Q: What does transition-state theory on HSE06-D3(BJ)//r2SCAN+rVV10 give for trimethoxy(propyl)silane adsorbed on amorphous SiO2 with 4.1 OH per nm² (1.45 nm² cell, gas at 10 Pa) (remark: not checked against measurements; one patch of a glass that a learned potential made; the slab has a lower form)?
A: The log10 of the equilibrium fractional coverage by the intact molecule, ignoring reactions (250 °C) is -2.4.

Task: estimate the B2GP-PLYP-D3(BJ)//ωB97X-D3(BJ) result for the gas-phase dissociative ionization e⁻ + MoSF → MoF⁺ + S + 2 e⁻ (remark: not checked against measurements).
Answer: thermochemical threshold energy at 0 K 12.57 eV

Q: What does optB88-vdW//rev-vdW-DF2 give for CH3N(CH)CH2 adsorbed on the (100) facet of RuAl with Al as the terminating layer (remark: the same calculation in rev-vdW-DF2 missed its lab check)?
A: The formation energy (against CH4(g), NH3(g) and H2(g)) is 2.84 eV.

Q: What does LDA give for gallium-doped wurtzite Al0.75Sc0.25N (16.7% of cation sites) ((0001) film, equibiaxial strain 0%, one SQS realization, cell contents Al28Sc12Ga8N48) (remark: the same calculation in r2SCAN+rVV10 missed its lab check)?
A: The optical permittivity perpendicular to c is 5.33 and the optical permittivity along c is 5.58.